Simulation summary

We ran HSE06 on a Pb atom occupying a Zr lattice site in monoclinic ZrO₂ (charge -1, spin 1/2, about C1 symmetry, nucleus: O with 2 Zr at 2.00 to 2.10 Å and 1 Pb at 2.19 Å, 2.19 Å from the atom with the most spin) (remark: this charge is never the stable one) and found that its net p spin on the atom (in its PAW sphere) is 0.077 electrons.

We ran HSE06 on a Sn atom occupying a Hf lattice site neighboring an Al atom occupying a Hf lattice site in monoclinic HfO₂ (P2₁/c, No. 14) (charge 0, spin 1/2, about C1 symmetry, nucleus: O with 1 Al at 1.85 Å and 2 Hf at 2.04 to 2.13 Å, 2.64 Å from the atom with the most spin) (remark: a lower, rearranged state exists) and found that its net p spin on the atom (in its PAW sphere) is 0.030 electrons.

When a Li atom occupying a Ga lattice site neighboring an As atom occupying a N lattice site in GaN (charge -1, spin 1/2, about C3v symmetry, nucleus: N with 4 Ga at 1.94 to 1.96 Å, 3.46 Å from the atom with the most spin, mean of 3 alike) is calculated with HSE06, the net p spin on the atom (in its PAW sphere) is 0.023 electrons.

When B on Al's site next to Sc on Al's site in wurtzite AlN (P63mc) (charge -1, spin 1/2, about C1 symmetry, nucleus: N with 4 Al at 1.89 to 1.94 Å and 1 Sc at 2.86 Å, 2.86 Å from the atom with the most spin) is calculated with HSE06, the net p spin on the atom (in its PAW sphere) is 0.012 electrons.